DFT results

At the PET-OMat-S (machine-learned potential) level, BaGe7P12 [R-3] shows a compression modulus of 40 GPa.
At the PET-MAD-S 1.6 (machine-learned potential) level, LiLuS2 [R-3m] shows a compression modulus of 54 GPa.
According to r2SCAN meta-GGA, LaY3Zn3Ga [R3m] has a compression modulus of 61 GPa.
At the GGA-PBEsol level, Rh4Ni3Ge [I4/mmm] shows a compression modulus of 244 GPa.
At the MACE-MPA-0 (machine-learned potential) level, AgCd2AlO4 [I-42m] shows a compression modulus of 95 GPa.
According to SevenNet-0 (machine-learned potential), Nb2Pd2Pt [Cmcm] has a compression modulus of 165 GPa.
At the GGA-PBEsol level, KScSeTe [R3m] shows a compression modulus of 38 GPa.
According to SevenNet-0 (machine-learned potential), ordered Al0.25In0.75N [Pm-3m] has a compression modulus of 200 GPa.
At the r2SCAN+D3(BJ) level, Hf3TaS2TeSe5 [Pm] shows a compression modulus of 33 GPa.
According to PET-OMAD-S (machine-learned potential), Ti3Pd7 [C2/m] has a compression modulus of 182 GPa.
According to GGA-PBEsol, Pd2PtB2 [C2] has a compression modulus of 219 GPa.
At the GGA-PBEsol level, Mn4CuAl5 [P4/mmm] shows a compression modulus of 143 GPa.
According to GGA-PBEsol, Li2TlAsSe3S [Cm] has a compression modulus of 27 GPa.
At the PET-OMat-S (machine-learned potential) level, VTa3NbC5 [R3m] shows a compression modulus of 302 GPa.
At the HISS level, Hf2WAl3 [R-3m] shows a compression modulus of 161 GPa.
According to MACE-MPA-0 (machine-learned potential), Fe2PdNi2 [P4/mbm] has a compression modulus of 164 GPa.
According to GGA-PBEsol, PtPd4Ni4 [I4/mmm] has a compression modulus of 217 GPa.
According to r2SCAN meta-GGA, YSc5Ni2Zn4 [C2/m] has a compression modulus of 87 GPa.
At the SevenNet-0 (machine-learned potential) level, Ba2ZnAsBi [P21/m] shows a compression modulus of 26 GPa.
At the PET-OMAD-S+D3(BJ) (machine-learned potential) level, AlGa3TeS2Se [Cm] shows a compression modulus of 34 GPa.
According to r2SCAN meta-GGA, ordered Mg0.5Hg0.5Se [Pmn21] has a compression modulus of 49 GPa.
According to SevenNet-0 (machine-learned potential), GdPd2SiGe [Cmcm] has a compression modulus of 117 GPa.
At the GGA-PBEsol level, K3In2Br5 [I4/mmm] shows a compression modulus of 18 GPa.
According to r2SCAN+rVV10, ordered MoS0.5Te1.5 [Pmn21] has a compression modulus of 41 GPa.
According to GGA-PBEsol, Nb5Mo4Co [P4/mmm] has a compression modulus of 228 GPa.
At the GGA-PBEsol level, WMo2AlN4 [P3m1] shows a compression modulus of 264 GPa.
At the PET-OMat-S (machine-learned potential) level, Fe3Al4 [C2/m] shows a compression modulus of 127 GPa.
At the GGA-PBEsol level, Ti3VRu8Ni4 [I4/mmm] shows a compression modulus of 262 GPa.
At the GGA-PBEsol level, ScZrRuFe [F-43m] shows a compression modulus of 167 GPa.
At the PET-OMat-S (machine-learned potential) level, LaAuN [P4/nmm] shows a compression modulus of 104 GPa.
According to HSE06 hybrid DFT, Ir4CuPd3 [C222] has a compression modulus of 284 GPa.
At the GGA-PBEsol level, Mo3GeSi5 [Imm2] shows a compression modulus of 212 GPa.